DFT results

[r²SCAN+rVV10] In on N's site in free-standing monolayer h-BN (remark: the conduction band edge is a weakly bound state; such values missed their lab check): charge-state transition level (+/0) under the CBM = 3.95 eV, charge-state transition level (0/-) under the CBM = 0.98 eV